Computed values

formula; case; method; remark; ¹⁷O NMR quadrupolar coupling parameter C_Q [MHz]
amorphous InGaZnO4 of low density (5.24 g/cm³); "O atom (bonded to 1 In, 1 Ga and 2 Zn; to 1 Ga and 2 Zn without the defect; 2.15 Å from the defect) at an O vacancy (charge 0; the missing O was bonded to 2 Ga and 1 Zn; nearest metals Ga at 1.5 Å, Ga at 1.6 Å, Zn at 1.9 Å, Zn at 3.1 Å and Ga at 3.7 Å)"; LAK on r2SCAN geometries; "such values missed their lab check; a learned potential made the glass"; 3.00